First-principles data

compound, space group, method, calculated direct band gap [eV]
Tl2PuO4, Pbam, HSE, 1.66